1. surface reaction N2H4(ads) → 2 NH2(ads) on Mo(321) with CO preadsorbed at a coverage of 9.0 nm⁻², 1.11 nm² cell: r2SCAN+rVV10//rev-vdW-DF2 (remark: the same calculation in rev-vdW-DF2 missed its lab check on clean surfaces' barriers; the layer has a lower arrangement that the search missed; counts from the reactant's rearranged layer; the search may have missed a lower arrangement of the layer) energy of the transition state less that on the clean surface, both relative to the gas -0.15 eV